Computed values

r²SCAN gives BaIrGa2 (Cmcm) (remark: metallic, and in good metals electrons carry most of the heat) a B/G of 2.41, a speed of longitudinal sound waves of 3.52 km s⁻¹, a transverse sound velocity of 1.82 km s⁻¹, a mean sound velocity vm of 2.03 km s⁻¹, a T_Debye of 212 K and a κ_min of 0.49 W m⁻¹ K⁻¹. r²SCAN gives L12 Ni3Pd a DOS at the Fermi level of 1.24 per eV per atom.